Simulation summary

When Li3Ca2TaSe6 (C2/m) is calculated with r²SCAN, the electron effective mass at 5° from [10−1] is 0.82 m_0, the electron effective mass along [010] is 1.1 m_0 and the electron effective mass at 7° from [101] is 1.1 m_0.
We ran r2SCAN+U on Cr₂SnGeO₈ (C2/m) and found that its electron effective mass at 12° from [101] is 0.43 m_0, its electron effective mass along [010] is 3.0 m_0 and its electron effective mass at 8° from [10−1] is 5.4 m_0.
We ran r2SCAN+U on CoP₄O₁₁ (P2₁/c) and found that its electron effective mass m_e* along the a direction is 14 m_0.
When KAlPH (P6₃mc) is calculated with r²SCAN, the m_n* parallel to the (001) plane is 0.34 m_0 and the electron effective mass m_e* along the c direction is 1.1 m_0.